| Formula | Space group | System | Theory | Remark | Ballistic electrical conductance per unit width with a rigid -0.2 eV shift of the Fermi level [G₀/nm] | Ballistic electrical conductance per unit width with a rigid -0.1 eV shift of the Fermi level [G₀/nm] | Ballistic electrical conductance per unit width with a rigid +0.1 eV shift of the Fermi level [G₀/nm] | Ballistic electrical conductance per unit width with a rigid +0.2 eV shift of the Fermi level [G₀/nm] |
|---|---|---|---|---|---|---|---|---|
| NiAl | Pm-3m | self-supporting film (orientation (100), thickness 0.43 nm), thickness 3 atomic layers, two Al-terminated surfaces, T = 300 K, I ∥ [011] | DFT (r2SCAN) | not checked against measurements | 7.27 | 8.14 | 8.74 | 8.83 |